Computed values

HSE06 run on CoPd5 [P-62m, no. 189], biaxially strained by +0.75% in the (10-10) plane (remark: doubtful: the cells may be in different spin or electronic states, so their differences needn't come from the stated change) finished: magnetic moment = 0.64 μB/atom
r2SCAN run on Mn5NiSn2N2 [I4/mmm, no. 139] finished: magnetic moment = 1.72 μB/atom